LDA (VWN)+U run on CdCl2-type cobaltous chloride (R-3m, no. 166) finished: magnetic moment per atom = 1.0 Bohr magnetons per atom